Formula  Method  Remark  Result
CH3C(CH2)CH3(a) → CH3C(CH)CH3(a) + H(a) on the Ru(10-11) facet  rev-vdW-DF2  this method missed its lab check  activation barrier from the adsorbed reactant 0.32 eV; energy of the transition state relative to the gas-phase reactant -1.27 eV
cyclo[CH2CH2CHCHCH2CHCHCH]* → cyclo[CH2CHCHCHCH2CHCHCH]* + H* on Si-terminated PtSi(011) (b < a < c)  RPBE//rev-vdW-DF2  the surface itself rearranges  activation barrier from the adsorbed reactant 0.80 eV